amorphous SiO2 surface with 4.1 OH groups per nm², band of the bend of OH bonded to Si (the higher in wavenumber of 2 such; one mode per cell) at the reacting site after the step O-SiHCl2* + H2O → O-SiHCl(OH)* + HCl (earlier: SiHCl3 binds at O-H and loses Cl as HCl), slab model with a cell area of 1.5 nm²
functional: rev-vdW-DF2
remark: such values missed their lab check in r2SCAN+rVV10; one small patch, and a learned potential made the glass; the product may have lower forms
harmonic normal-mode frequency: 1231 cm-1

H/Si(001)-(2×1) (fully covered apart from the reacting sites), band of the symmetric Ge-H stretch of GeH3 bonded to Ge (2 modes per cell) at the reacting site after the step Ge2H6(g) → GeH3* + GeH3* (at the two atoms of one dimer (bare Ge and bare Ge)), slab model with a cell area of 2.4 nm²
functional: r²SCAN+rVV10
remark: the product may have lower forms
harmonic vibrational frequency (intensity-weighted average): 2120 cm-1
anharmonic frequency (Morse estimate): 2043 cm-1
harmonic wavenumber ν̃ of the deuterated analogue (D instead of H): 1503 cm-1